Simulation summary

| crystal | case | functional | initial length of the C–Si bond to the surface [Å] | mean C-H bond length within the group (before the kick) [Å] | total Bader charge of the group before recoil [e] | Bader charge on the kicked C atom before the kick [e] | pre-recoil average Bader net charge of the silicon atoms bonded to it [e] |
|---|---|---|---|---|---|---|---|
| α-cristobalite SiO2(101) with 2.4 OSiMe3 and 2.4 OH per nm² | recoil ejection of CH3 from the surface, whole CH3 group kicked along the outward surface normal, 1 C–Si bond to the surface, group's C atom 1.00 Å below the topmost atom, 1.63 nm² cell, 0 K | DFT-r2SCAN | 1.86 | 1.09 | -0.67 | -0.78 | 2.89 |